Crystal & System & Theory & Remark & Result \\
\hline
thermal ALD of Co on Co(0001) from Co(tmeda)Cl2, then (CH3)2NNH2 & doses: 10 Pa for 2 s then 100 Pa for 10 s, with 5 s purges, tmeda: tetramethylethylenediamine & a mean-field microkinetic model on r2SCAN+rVV10//rev-vdW-DF2 (worse than guessing on published processes) & this model missed its lab check; the model has no sink for the precursor's carbon, so any that stays limits growth; saturation is unsure, as dense layers rebuild the surface; no growth of Co, with solid CoN (which is unstable to its elements at 300 °C, and so stands for an impure film) favoured; that may be false, as this functional puts deposition too far uphill & net Co deposition per ALD cycle at 100 °C 0.00 atoms/nm² \\
thermal ALD of CoSi2 on Co/Si-terminated CoSi2(110) from Co(EtCp)2, then SiH2Cl2 & doses: 10 Pa for 2 s then 100 Pa for 10 s, with 5 s purges & a mean-field microkinetic model on optB88-vdW//rev-vdW-DF2 (worse than guessing on published processes) & this model missed its lab check; growth from the precursor alone may be false; the model has no sink for the precursor's carbon, so any that stays limits growth; some by-products' volatility is assumed; saturation is unsure, as dense layers rebuild the surface; no growth of CoSi2, with solid C favoured; that may be false, as this functional puts deposition too far uphill & net Co deposition per ALD cycle at 200 °C 0.00 atoms/nm²; net Si deposition per ALD cycle at 200 °C 0.00 atoms/nm² \\
CoSi thermal ALD with alternating Co(CO)$_{3}$(NO) and SiH$_{3}$N(CH$_{3}$)$_{2}$ pulses, Co(CO)$_{3}$(NO) first, on CoSi(100) with mixed Co–Si termination & doses: 10 Pa for 2 s then 100 Pa for 10 s, with 5 s purges & a mean-field microkinetic model on r2SCAN+rVV10//rev-vdW-DF2 (worse than guessing on published processes) & this model missed its lab check; growth from the precursor alone may be false; the model has no sink for the precursor's carbon, so any that stays limits growth; saturation is unsure, as dense layers rebuild the surface; the slab's lower magnetic state isn't used; self-limited growth, off the film's composition, with solid SiO2 favoured & net Co deposition per ALD cycle at 200 °C 2.4 atoms/nm²; net Si deposition per ALD cycle at 200 °C 4.7 atoms/nm² \\